Calculated properties

compound  symmetry  system  method  remark  result
Ba3IrO7  P4/mbm  -  DFT (r2SCAN)  -  calculated band gap with spin-orbit coupling 0.00 eV
alpha-GeTe  R3m  neutral Te vacancy, Te-rich  r²SCAN+rVV10  -  formation energy 2.17 eV
LaCrSe3  Pnma  (100) face, top layer Se, then La, from the bulk band edges  hybrid DFT (HSE06)  -  ionization energy 5.30 eV
FeIr3  Pm-3m  dilute Mn solute  DFT (r2SCAN)  it replaces Fe  heat of solution at saturation -0.04 eV; change of volume 0.6 Å³ per solute atom; solute moment 3.4 μB